Computed values

gas-phase reaction TaCl4(NHEt) → TaCl4(NH2) + C2H4 by transition-state theory on r²SCAN-D4//PBE0-D3(BJ) (remark: not checked against measurements) => log10 of the high-pressure rate constant in s⁻¹ (200 °C) -16.1, log10 of the high-pressure rate constant in s⁻¹ (300 °C) -10.8, log10 of the high-pressure rate constant in s⁻¹ (400 °C) -7.1
amorphous Si3N4 with 4.3 NH2 and 4.3 NH per nm², reaction N-H* + SiH3(NiPr2) → N-SiH2(NiPr2)* + H2 (SiH3(NiPr2) = (diisopropylamino)silane), 1.16 nm² cell, gas at 10 Pa by transition-state theory on HSE06-D3(BJ)//r²SCAN+rVV10 (remark: r2SCAN+rVV10 missed its lab check on sticking probabilities; a lower path may exist; its edge-sharing tetrahedra may be unusually reactive; one patch of a glass that a learned potential made; the slab has a lower form; with estimated vibrations) => log10 of the rate constant of the reaction from the adsorbed state in s⁻¹ (250 °C) -1.1
CH2CH(O)CHCH adsorbed on Ir(111) by r²SCAN+rVV10//rev-vdW-DF2 (remark: the same calculation in rev-vdW-DF2 missed its lab check) => formation energy (against CH4(g), H2O(g) and H2(g)) 3.98 eV
CoSi2 (Fm-3m), free-standing 1.84 nm thick (111) film, 18 atomic layers, both faces Si-terminated and cut 0.77 Å above the next Co layer, with 8.2 N atoms/nm² adsorbed in an ordered layer on the top face, 300 K, current along [10-1], by projection on atomic spheres by r²SCAN (remark: the adsorbed layer is unstable against desorbing as molecules) => share of the ballistic conductance (layer 12 from the top, Si) 1.8 %, share of the ballistic conductance (layer 13 from the top, Si) 2.0 %, share of the ballistic conductance (layer 14 from the top, Co) 14.1 %, share of the ballistic conductance (layer 15 from the top, Si) 1.9 %, share of the ballistic conductance (layer 16 from the top, Si) 2.3 %, share of the ballistic conductance (layer 17 from the top, Co) 17.6 %
bare (0001)-oriented α-Al2O3 substrate, ordered monolayer of the phosphonic acid C4H11O3P (R-PO(OH)2 → RPO3H* + H*, R = butyl, H* on a surface anion) by rev-vdW-DF2 (remark: this kind of calculation missed its lab check; at one density or more, protons moved, so the layer isn't quite the equation's product; at one density or more, includes a rearrangement of the surface) => packing density with the lowest energy per molecule (out of 2.56, 3.41 and 5.11) 2.56 molecules/nm²
amorphous SiO2 with 4.1 OH/nm², reaction O-H* + Mo(cht)(CO)3 → O-Mo(CO)3(cht·H)* (Mo(cht)(CO)3 = tricarbonyl(cycloheptatriene)molybdenum) at a full inhibitor layer of trimethoxy(propyl)silane (bound by Si(nPr)(OMe)3 + H* → SiC5H13O2* + CH4O; 2.8 per nm²), less one molecule per cell,, 1.45 nm² slab cell, gas phase at 10 Pa by transition-state theory on r²SCAN+rVV10 (remark: not checked against measurements; an unconfirmed saddle; one patch of a glass that a learned potential made; the product can fall back, so it assumes a further step that takes 1 s; the slab has a lower form; with estimated vibrations) => log10 of the net rate per site in s⁻¹, ignoring competing reactions (150 °C) -10.4, log10 of the net rate per site in s⁻¹, ignoring competing reactions (250 °C) -11.1, log10 of the net rate per site in s⁻¹, ignoring competing reactions (350 °C) -11.6
polar o-Hf0.5Zr0.5O2 co-doped with cation-site Y (3.12%) and anion-site H (1.56%), 0 GPa, Zr16Hf15YO63H quasirandom supercell, single configuration by r²SCAN+rVV10 => mean static permittivity (at fixed strain) 22.9, static permittivity along the long axis a (at fixed strain) 19.9, static permittivity along b (at fixed strain) 24.4, static permittivity along the polar axis c (at fixed strain) 24.3
cubic AgAuCd2 (Fm-3m, No. 225), structure optimized with r2SCAN by r²SCAN + SOC + Boltzmann transport with a constant mean free path (remark: the same calculation in r2SCAN missed its lab check; the lattice has imaginary phonons at 295 K in one or more functionals) => apparent carrier density from the size of the mean Hall coefficient at 295 K 11.1 ×10²² cm⁻³, Hall mobility at 295 K per nm of mean free path 0.579 cm²/(V s)
layered hexagonal (held flat) AlN with B on 16.7% of the cation sites, clamped to the wurtzite phase's (0001) plane at -2% biaxial strain, one quasi-random Al40B8N48 cell by LDA (remark: not checked against measurements) => energy relative to the wurtzite film 453.5 meV per formula unit
the aqueous cleavage of the Si-O bond of SiF3-OGe(OH)3 (a cluster model of SiGe's oxide) by F⁻, 3 further explicit waters, etchant at 1 mol/L, associative path by LC-ωPBE-D3(BJ)/SMD//B3LYP-D4 (remark: this method missed its lab check) => Gibbs energy of the fourth transition state relative to the separated reactants (Si-O breaks, 25 °C) -2.3 kJ/mol, Gibbs energy of the product complex relative to the separated reactants (25 °C) -23.0 kJ/mol
gas-phase reaction SiI3OH → SiI2OH + I by a collision-limit estimate on PBE0-D3(BJ) with Lindemann falloff (remark: not checked against measurements) => log10 of an upper bound on the rate constant in s⁻¹ (300 °C, in 100 Pa of N2) -8.9
AB-type thermal ALD of Mo on Mo(110) (A = MoO2Cl2, B = 1,3-cyclohexadiene), doses: 10 Pa for 2 s then 100 Pa for 10 s, with 5 s purges, chd: 1,3-cyclohexadiene by a mean-field microkinetic model on r²SCAN+rVV10//rev-vdW-DF2 (worse than guessing on published processes) (remark: this model missed its lab check; saturation is unsure, as dense layers rebuild the surface; no growth of Mo, with solid MoO2 favoured; that may be false, as this functional puts deposition too far uphill) => net Mo growth per cycle (300 °C) 0.00 atoms/nm², net Mo growth per cycle (400 °C) 0.00 atoms/nm²